First-principles data

PBEsol at r2SCAN's lattice gives substitutional carbon on the arsenic site paired with a hydrogen interstitial in cubic boron arsenide [F-43m, No. 216] (charge 0, C3v symmetry, local vibrational mode: the 3rd highest of 9, shared by the defect's H and C, 2-fold degenerate) a harmonic wavenumber (64-site cell, one k-point) of 827 cm-1.
rev-vdW-DF2 gives the band of the C-H stretch of CH bonded to two C and Ru (the lower in wavenumber of 2 such; one mode per cell) at the reacting site after the step Ru(EtCp)2 → C14H17Ru* + H* (Ru(EtCp)2 dissociates at a C-H bond of an ethyl's CH3) on bare Ir(111) (1.0 nm² cell) (remark: such values missed their lab check in r2SCAN+rVV10; the product may have lower forms) a harmonic wavenumber of 3084 cm-1.
rev-vdW-DF2 gives the band of the symmetric La-O stretch of OH bonded to La (one mode per cell) at the reacting site before the step La-O-H* + Hf(NMe2)4 → La-O-Hf(NMe2)3* + HNMe2 (earlier: LaCp3 binds at O-H and loses Cp as CpH, then H2O replaces the grafted group's Cp with OH, releasing CpH (twice)) on OH-terminated α-cristobalite SiO₂(101) with 4.9 single Si-OH groups per nm² (in-plane cell area of 1.6 nm²) (remark: such values missed their lab check in r2SCAN+rVV10; other bonds also changed, which the equation doesn't show; less sure, as it couples to atoms that were held) a harmonic wavenumber of 494 cm-1.
r2SCAN+rVV10 predicts that the band of the bend of OH bonded to three Y (the lower in wavenumber of 2 such; 2 modes per cell) at the reacting site before the step O-H* + MoO2Cl2 → O-MoO2Cl* + HCl on hydroxylated cubic bixbyite Y₂O₃(111) at a bridging OH coverage of 3.1 per nm² (in-plane cell area of 1.9 nm²) (remark: such values missed their lab check in r2SCAN+rVV10) has a harmonic wavenumber (intensity-weighted mean) of 512 cm-1 and a harmonic wavenumber with D in place of H of 377 cm-1.
r2SCAN+rVV10 predicts that the band of the bend of SiH bonded to three Si (2 modes per cell) at the reacting site before the step Si-H* + SiPh(OMe)3 → Si-SiPh(OMe)2* + MeOH on Si(100)-(2×1), with one H on each dimer atom (1.2 nm² cell) has a harmonic wavenumber (intensity-weighted mean) of 619 cm-1 and a harmonic wavenumber with D in place of H of 458 cm-1.
HSE06 at r2SCAN's lattice predicts that substitutional boron on the magnesium site paired with substitutional lithium on the magnesium site in periclase (magnesium oxide) (charge 0, Cs symmetry, local vibrational mode: the highest of 4) (remark: its lab check passed, but had no case like this) has a harmonic wavenumber of 1231 cm-1.
RPBE at r2SCAN's lattice gives N on O's site next to a vacancy of O in wurtzite ZnO [P63mc] (charge +1, Cs symmetry, local vibrational mode: the 2nd highest of 3 found about its light atoms) (remark: its lab check passed, but had no case like this; may lie within the host's longitudinal optical band) a harmonic wavenumber of 600 cm-1.
r²SCAN predicts that substitutional chlorine on the tellurium site paired with substitutional phosphorus on the tellurium site in zinc-blende cadmium telluride (charge 0, Cs symmetry, local vibrational mode: the 2nd highest of 4) has a harmonic wavenumber of 309 cm-1 and a harmonic wavenumber (64-site cell, one k-point) of 309 cm-1.
PBEsol gives the band of the Ga-O stretch of OH bonded to Ga (one mode per cell) at the reacting site after the step O-H* + O-ZnEt* → (O)2Zn* + C2H6 (earlier: ZnEt2 binds at O-H and loses Et as C2H6) on a-InGaZnO₄ terminated by OH at an areal density of 6.9 nm⁻² (in-plane cell area of 1.2 nm²) (remark: such values missed their lab check in r2SCAN+rVV10; one small patch, and a learned potential made the glass; the product may have lower forms) a harmonic wavenumber of 589 cm-1.
PBEsol at r2SCAN's lattice gives B on Ga's site next to Mn on Ga's site in wurtzite GaN [P63mc] (charge 0, C1 symmetry, local vibrational mode: the 3rd highest of 9) (remark: may lie within the host's longitudinal optical band) a harmonic wavenumber of 735 cm-1.
PBEsol predicts that the band of the bend of CH bonded to two C and Ru (mixed with the C-C stretch of CH bonded to two C and Ru; the 3rd highest in wavenumber of 5 such; 2 modes per cell) at the reacting site after the step O-H* + RuCp2 → O-Ru(C5H5)* + CpH on α-Al₂O₃(0001) (hydroxylated, bridging OH: 15.3 nm⁻²) (in-plane cell area of 1.4 nm²) (remark: such values missed their lab check in r2SCAN+rVV10; the product may have lower forms) has a harmonic wavenumber (intensity-weighted mean) of 970 cm-1.
PBEsol at r2SCAN's lattice gives substitutional boron on the gallium site paired with a vacant gallium site in zinc-blende gallium arsenide [F-43m, No. 216] (charge -1, Cs symmetry, local vibrational mode: the highest of 3, mainly a stretch of As-B) a harmonic wavenumber (64-site cell, one k-point) of 508 cm-1.